- dissociation of adsorbed OOH into adsorbed OH and O on Cu(111): rev-vdW-DF2 O···O distance in the TS, breaking bond 1.63 angstrom, imaginary frequency of the transition state (magnitude, rigid slab) 197 cm^-1, total net Bader charge of the adsorbed species in the TS geometry -0.70 e, ZPE correction to E_a,fwd -0.02 eV
- the reaction H2O2* → 2 OH* on Rh(111): rev-vdW-DF2 (remark: the saddle is mainly another motion than the bond's breaking) O···O distance in the TS, breaking bond 1.52 angstrom, imaginary frequency of the transition state (magnitude, rigid slab) 81 cm^-1, total net Bader charge of the adsorbed species in the TS geometry -0.01 e, ZPE correction to E_a,fwd -0.01 eV